Computed values

Cs<sub>3</sub>RbAu<sub>2</sub>P<sub>2</sub> (Pm)
functional: HSE
⟨d<sub>NN</sub>⟩ (Au site, 2-fold coordination): 2.402 Å

AuAsCO (P2<sub>1</sub>/m)
functional: rVV10
⟨d<sub>NN</sub>⟩ (Au site, 2-fold coordination): 2.548 Å